Calculated properties

| crystal | space group | case | theory | remark | isotropic ⁹¹Zr HFCC [MHz] |
|---|---|---|---|---|---|
| baddeleyite (zirconia) | - | O-site Cl (ClO), charge +2, spin 1/2, on the O site with 3 Zr at a mean 2.09 Å, about C1 symmetry, nucleus: Zr with 7 O at 2.05 to 2.31 Å, 2.15 Å from the atom with the most spin | HSE06 hybrid DFT | this charge is never the stable one; the isotropic part is numerically unsure by about 3 MHz; the isotropic part lacks core polarization | 10.6 |
| monoclinic HZO | Pc | Zr-site Al (AlZr), polar orthorhombic phase, Hf and Zr in alternate (001) planes, charge 0, spin 1/2, about C1 symmetry, nucleus: Zr with 7 O at 2.04 to 2.29 Å, 3.68 Å from the atom with the most spin | DD-PBE0 on HSE06 geometries | a lower, rearranged state exists; the isotropic part is numerically unsure by about 3 MHz; the isotropic part lacks core polarization | 2.75 |